Computed values

* Hf2BiNaO6 (Pmc21, no. 26): r²SCAN cell volume per atom 13.0 Å³/atom
* Sn2CaCl6 (Amm2, no. 38): r2SCAN+rVV10 crystallographic density Dx 3.68 g cm⁻³, energy relative to the most stable decomposition products 19 meV per atom, cohesive energy 3.62 eV per atom